Q: What does PBE0@PBE give for the (10-10) surface of InAlO3 (space group P63/mmc) (5.6 Å film)?
A: The ionization potential is 7.66 eV.

Task: estimate the DFT-PBEsol result for rhombohedral ordered Mg0.5Zn0.5O (11-20) (space group R-3m) (d_slab = 7.5 Å).
Answer: ionization potential 4.72 eV

Task: estimate the r2SCAN+rVV10 result for rock-salt PbSe (110) (space group Fm-3m) (d_slab = 11.0 Å).
Answer: ionization potential 4.59 eV

Task: estimate the HSE06@PBE result for m-O2Zr (001) (d_slab = 5.2 Å).
Answer: ionization potential 8.32 eV